Computed values

PET-MAD-S 1.6 (machine-learned potential) gives C1 Si1 Ta2 (space group R3̄m) (remark: without LO-TO splitting) a top zone-centre optical mode of 636 cm-1.
PET-OMAD-S (machine-learned potential) gives As2 P1 Y1 Zn3 (space group P6̄m2) (remark: without LO-TO splitting) a top zone-centre optical mode of 385 cm-1.
GFN1-xTB (tight binding) gives ordered InAs₀.₅P₀.₅ (space group P4̄m2) (uniaxially strained by +2% along [001]) (remark: without LO-TO splitting) a top zone-centre optical mode of 324 cm-1.
SevenNet-l3i5 (machine-learned potential) gives O10 Ta3 V1 (space group Pm) (remark: without LO-TO splitting) a top zone-centre optical mode of 993 cm-1.
MACE-MPA-0+D3(BJ) (machine-learned potential) gives Cs2 I3 Rb1 (space group I4/mmm) (uniaxially strained by -1.5% along [001]) (remark: without LO-TO splitting) a top zone-centre optical mode of 84 cm-1.
PBE gives TlAl2 (space group P-3m1) (remark: without LO-TO splitting) a top zone-centre optical mode of 236 cm-1.
r2SCAN+D3(BJ)-ATM predicts that Au1 Li1 O1 (space group I4/mmm) (remark: without LO-TO splitting) has a top zone-centre optical mode of 583 cm-1.
PET-OMat-S (machine-learned potential) gives Ga3 N7 Sc4 (space group C2/m) (remark: without LO-TO splitting) a top zone-centre optical mode of 665 cm-1.